Calculated properties

DD-PBE0 on HSE06 geometries run on wurtzite GaN (P63mc), N on Ga's site, charge +3, spin 1/2, about Cs symmetry, nucleus: Ga with 4 N at 1.94 to 1.96 Å, 4.73 Å from the atom with the most spin, mean of 2 alike (remark: the isotropic part lacks core polarization) finished: Fermi contact term for ⁶⁹Ga = 2.06 MHz, anisotropic part (A∥ − a_iso)/2 of the ⁶⁹Ga hyperfine interaction = 2.39 MHz
PBEsol run on Al (Fm-3m), close-packed B-type step (triangular microfacet) on the (111) surface, obtained from the unreconstructed stepped (553) surface with single-layer steps and 10.7 Å terraces (remark: the same calculation in r2SCAN+rVV10 missed its lab check) finished: ledge formation energy per edge repeat unit = 257 meV, step energy per unit length = 90.6 meV/Å